Ca$_{2}$PO$_{3}$N in Pnma | r2SCAN (remark: has imaginary modes) | largest imaginary phonon frequency -31 1/cm | high-frequency edge of the phonon DOS 1166 1/cm | highest LO phonon frequency at Γ 1166 1/cm